| Compound | Space group | Method | Static k value |
|---|---|---|---|
| ScCu2AlO4 | C2/m | DFT-PBEsol | 11.9 |